Computed values

r²SCAN+rVV10 run on rhombohedral AgZn4Te4Br in R3m finished: formation energy = -0.51 eV/atom
r²SCAN run on cubic LiTcNiSi in F-43m finished: formation energy = -0.29 eV/atom
r²SCAN+rVV10 run on monoclinic TlCa2SbTe4 in C2/c finished: formation energy = -1.02 eV/atom
r²SCAN+rVV10 run on Na2SnGeBr6 in R3 finished: formation energy = -1.11 eV/atom
r²SCAN run on monoclinic TaI2ClF6 in C2/c finished: formation energy = -2.26 eV/atom
r²SCAN run on LaIr2 in Fd-3m finished: formation energy = -0.78 eV/atom
PBEsol run on elpasolite-type K2NaGaF6 finished: formation energy = -2.83 eV/atom
r²SCAN run on rhombohedral BST50 in R3m finished: formation energy = -3.42 eV/atom
PBE run on cubic ZrCuSn in F-43m finished: formation energy = -0.30 eV/atom
r²SCAN run on Sr3MgGe2O8 in C2/c finished: formation energy = -2.70 eV/atom
HSE06 run on cubic Li2MgH4 in Fd-3m finished: formation energy = -0.32 eV/atom
r²SCAN run on K in P63/mmc finished: formation energy = 0.03 eV/atom
PBE run on orthorhombic YAuGa in Pnma finished: formation energy = -0.84 eV/atom
r²SCAN+rVV10 run on ZrSnS3 in Pnma finished: formation energy = -1.30 eV/atom
r²SCAN run on tetragonal SrRuBH in P4/nmm finished: formation energy = -0.50 eV/atom
r²SCAN run on monoclinic NaNbMoO6 in Pc finished: formation energy = -2.43 eV/atom